Calculated properties

formula & space group & case & functional & remark & result & experiment \\
\hline
monoclinic Au$_2$Ag$_7$Ga$_2$(110) slab & #12 & 13.9 Å thick film & vdW-DF2 & doubtful: it includes the strain energy of another functional's geometry & surface energy σ 0.20 J m-2 & - \\
orthorhombic In$_5$As$_4$Sb(100) slab & #44 & 8.7 Å thick film & DFT (r2SCAN) & - & IP 5.06 eV & - \\
tetragonal Hf$_3$FePt$_{12}$ & #123 & Ta substitutional on Hf (site 1 of 2), 1 out of 6 & DFT (r2SCAN) & - & a 3.979 Å; lattice parameter c 15.87 Å; average bond length at the dopant site (12 nearest neighbors) 2.797 Å; change in average atomic volume -0.266 % & - \\
rhombohedral NiCu$_2$Sn$_4$ & #166 & Fe substitutional on Cu, 1 out of 8 & DFT (PBEsol) & - & electronic DOS in a window of about ±0.4 eV centered on the Fermi energy 0.453 states/eV per atom; spin polarisation of the electronic states near the Fermi level -8.96 %; total spin magnetic moment of the cell 1.135 μB; largest atomic spin magnetic moment 1.279 μB & - \\
rhombohedral LaH$_2$I & #166 & - & HSE06+D3 & - & calculated minimum direct band gap 3.447 eV; hole effective mass m$_h$* harmonically averaged over directions 1.022 m₀ & - \\
ScInO & R-3m & - & MACE-MPA-0 (machine-learned potential) & doubtful: the cell is unstable against strain in DFT & Hill shear modulus 25.17 GPa; aggregate Young's modulus Y (VRH) 67.53 GPa; C11 123.1 GPa; C12 69.13 GPa; C13 43.70 GPa; C33 93.41 GPa & - \\
monoclinic TaNbAsP & #8 & - & PET-MAD-S 1.6 (machine-learned potential) & - & transverse wave speed c$_T$ in a polycrystalline solid 3.241 km s⁻¹; Debye characteristic temperature from elastic data 419.4 K & - \\
GdHg & - & slab model of the (110) surface, approximately 13 Å thick & hybrid DFT (HSE06) & - & calculated energy band gap 0.00 eV & - \\
MgSc$_3$Pd$_2$ & - & slab model of the (110) surface, ≈12 Å thick, Mg → Cd substitution at the outermost Mg sites & DFT (PBEsol) & - & mean nearest-neighbour (NN) spacing 2.768 Å; vertical height h between the lowest and highest atoms 9.530 Å; distance from a substituted site to the nearest host atom in the film 2.937 Å & - \\
rutile nickel fluoride & - & Cl substitutional on F, 1 out of 16 & BEEF-vdW & - & total spin magnetic moment of the cell 0.000 μB; largest atomic spin magnetic moment 1.647 μB & - \\
TiWCN & P3 & Nb substituting for Ti (site 3 of 3), 1 in 9 & BEEF-vdW & - & electronic DOS in a window of about ±0.4 eV centered on the Fermi energy 0.336 states/eV per atom & - \\
zircon-type holmium arsenate(110) slab & - & 7.5 Å thick film & DFT (PBEsol) & - & electron affinity χ 6.02 eV & - \\
orthorhombic Rb$_8$K$_4$As$_3$P & #44 & - & SG4 & - & formation enthalpy -0.20 eV per atom & - \\
cubic hafnium pyrovanadate & #205 & C substitutional on O (next to 2 V), 1 out of 28 & DD-r2SCANH & doubtful: differences from other cells or methods may come from unequal k-meshes, smearings or other settings & largest atomic spin magnetic moment 1.065 μB & - \\
Ta2RuNi5 & Cmmm & - & DFT (r2SCAN) & - & K$_0$ 250 GPa & - \\
La2Pd4Pt2Ga & C2/m & - & DFT (PBEsol) & - & volume 18.5 A^3/atom & - \\
triclinic H$_2$InPO$_5$(100) slab & #2 & 10.4 Å thick film & hybrid DFT (HSE06) & - & electron affinity χ 4.28 eV & - \\
monoclinic IrGeSe & #4 & - & DFT (r2SCAN) & - & electron effective mass m* 1.13 m₀ & - \\
CoPt2Ni & I4/mmm & (100) surface, 7.5 Å film & hybrid DFT (HSE06) & doubtful: it includes the strain energy of another functional's geometry & surface energy σ 1.98 J m-2 & - \\
Mg4CdZnSe6 & P2/m & neutral Se vacancy (site 2 of 4), 48-atom cell & DFT (r2SCAN) & - & mean outward relaxation of the nearest neighbours around the defect -0.128 Å; maximum host-atom displacement Δr$_{max}$ 1.556 Å & - \\
BaCu2Si & P63/mmc & (10-10) surface, 7.2 Å film & DFT (r2SCAN) & doubtful & electronic DOS in a window of about ±0.2 eV centered on the Fermi energy 0.272 states/eV per atom & - \\
FePtNi2 & P4/mmm & neutral Fe-on-Ni antisite, 32-atom cell, from the pure elements & DFT (PBEsol) & - & formation enthalpy 0.09 eV & - \\
trigonal calcium nitride & #164 & - & DFT (LDA) & doubtful: it includes the strain energy of another functional's geometry & formation enthalpy -1.03 eV per atom & Ca3N2 (Ia-3): formation enthalpy -103.2 kcal/mol \\
NaAgIn2Te4 & I-42m & (100) surface, 16.0 Å film & hybrid DFT (HSE06) & - & calculated energy band gap 0.97 eV & - \\